| crystal | symmetry | case | functional | remark | result |
|---|---|---|---|---|---|
| C₃N | No. 65 | neutral C-site vacancy (VC) (site 1 of 2), 32-atom simulation cell | r²SCAN+D4 | doubtful: differences from other cells or methods may come from unequal k-meshes, smearings or other settings | maximum spin magnetic moment on a single atom 0.422 μB |
| Si₄C | No. 44 | neutral Si-site vacancy (VSi) (site 5 of 5), C-rich limit, 30-atom supercell | MACE-MPA-0 (machine-learned potential) | doubtful: it relaxed to a cell whose proportions differ from the given one's by over 8% | E_form 1.1 eV |
| Mg3La3Ir2Au | P-62m | (10-10) surface, 13.1 Å film | vdW-DF-cx | doubtful: it includes the strain energy of another functional's geometry | surface energy per unit area 1.4 J/m² |
| Nb₂CN | No. 36 | neutral C-on-N antisite defect (CN), 32-atom simulation cell | r2SCAN | - | average outward displacement of the defect's nearest neighbors -0.001 angstrom; largest displacement of a host atom 0.013 angstrom |
| K₂RuF₆ | No. 164 | neutral F-site vacancy (VF), 27-atom simulation cell | r2SCAN | - | average outward displacement of the defect's nearest neighbors -0.085 angstrom; largest displacement of a host atom 0.345 angstrom |
| MgAu₈Al₂ | No. 12 | - | PBEsol | - | K0 144 GPa |
| Co₂PtNi₃(0001) surface | No. 166 | 12.4 Å thick layer | PBEsol | - | D(E) averaged from about 0.2 eV below to about 0.2 eV above EF 1.250 states/eV per atom; spin polarization near EF -71.38 %; maximum spin magnetic moment on a single atom 1.886 μB |
| Cu₆InSn | No. 187 | - | HSE06 | - | calculated band gap 0.0 eV |